First-principles data

crystal & symmetry & theory & result \\
\hline
VWMo6 & Cmmm & DFT-r2SCAN & Bader volume averaged over V sites 10.7 Å^3; Bader volume averaged over W sites 17.1 Å^3; Bader volume averaged over Mo sites 15.9 Å^3 \\
monoclinic C₃H₆CdO₆ & C2/c & r²SCAN+rVV10 & Bader volume averaged over Cd sites 14.3 Å^3; Bader volume averaged over H sites 3.2 Å^3; Bader volume averaged over C sites 6.3 Å^3; Bader volume averaged over O sites 16.2 Å^3 \\